Calculated properties

r2SCAN+rVV10//rev-vdW-DF2 predicts that the reaction NH₃* + O* → NH₂* + OH* on the Rh(111) surface (remark: not checked against measurements; the slab's lower magnetic state isn't used) has a ΔrE for separately adsorbed species of 0.34 eV.